Computed values

rhombohedral LaAlO3 (space group R-3c), Mg on Al's site next to interstitial H
functional: HSE06 hybrid DFT
binding energy (positive if they attract) (between neutral defects): 5.45 eV

monoclinic HfO2 (space group P21/c), Zr on Hf's site next to interstitial Li
functional: HSE06 hybrid DFT
remark: some electrons of Zr_Hf–Li_i(0) may be the host's own
binding energy (positive if they attract) (between neutral defects): 0.28 eV

h-BN (space group P63/mmc), B on N's site next to Mg on B's site
functional: PBE0
binding energy (positive if they attract) (B_N(0) + Mg_B(+1) → B_N–Mg_B(+1)): 5.01 eV
binding energy (positive if they attract) (B_N(0) + Mg_B(0) → B_N–Mg_B(0)): 3.34 eV
binding energy (positive if they attract) (B_N(0) + Mg_B(-1) → B_N–Mg_B(-1)): 2.27 eV

alpha-quartz SiO$_{2}$ (space group P3$_{2}$21, No. 154), pair made of an interstitial lithium atom and the silicon vacancy
functional: HSE06 hybrid DFT
remark: the host may rearrange around v_Si–Li_i(0)
binding energy (positive if they attract) (v_Si(-1) + Li_i(+1) → v_Si–Li_i(0)): 2.38 eV

diamond cubic Si, pair made of an interstitial fluorine atom and zinc on a lattice site
functional: HSE06 hybrid DFT
binding energy (positive if they attract) (Fermi level at the valence band's top): 1.07 eV
binding energy (positive if they attract) (Fermi level at mid-gap): 1.45 eV
binding energy (positive if they attract) (Fermi level at the conduction band's bottom): 0.83 eV
binding energy (positive if they attract) (between neutral defects): 2.14 eV

wurtzite GaN (space group P63mc), Mg on Ga's site next to interstitial H
functional: HSE06 hybrid DFT
binding energy (positive if they attract) (Fermi level at the valence band's top): 0.89 eV
binding energy (positive if they attract) (Fermi level at mid-gap): 1.02 eV
binding energy (positive if they attract) (Fermi level at the conduction band's bottom): 0.29 eV
binding energy (positive if they attract) (between neutral defects): 4.09 eV

baddeleyite (ZrO$_{2}$), pair made of substitutional yttrium on the zirconium site and substitutional calcium on the zirconium site
functional: HSE06 hybrid DFT
remark: the host may rearrange around Ca_Zr–Y_Zr(-1); the host may rearrange around Ca_Zr(0)
binding energy (positive if they attract) (Ca_Zr(0) + Y_Zr(-1) → Ca_Zr–Y_Zr(-1)): 0.41 eV

β-Ga$_{2}$O$_{3}$, pair made of substitutional germanium on the gallium site and substitutional calcium on the gallium site
functional: HSE06 hybrid DFT
binding energy (positive if they attract) (Fermi level at the host's own trapped hole's level): 0.02 eV
binding energy (positive if they attract) (Fermi level at mid-gap): 0.50 eV
binding energy (positive if they attract) (Fermi level at the conduction band's bottom): 0.50 eV
binding energy (positive if they attract) (between neutral defects): 3.92 eV